Q: What does r2SCAN on HSE06 geometries give for a nitrogen-on-oxygen substitution in IGZO in P2/m (Ga and Zn ordered in rows, charge +1, spin 1, on the O site with 2 Ga and 2 Zn at a mean 1.99 Å, about Cs symmetry, nucleus: In with 6 O at 2.14 to 2.21 Å, 4.59 Å from the atom with the most spin, mean of 2 alike) (remark: this charge is never the stable one)?
A: The ¹¹⁵In nuclear quadrupole coupling constant is 137 MHz and the Voronoi spin population of the atom is 0.000 electrons.